According to r2SCAN+SOC, neutral C in an interstitial position in AgSn2 in I4/mmm (27-atom cell, Ag-rich) has a defect formation enthalpy ΔH_f of 3.17 eV.

At the GGA-PBEsol level, the (1 0 1) surface of Zr3Mn2Zn in P4/mmm (6.0 Å film) shows a net spin moment of 0.52 μ_B/atom.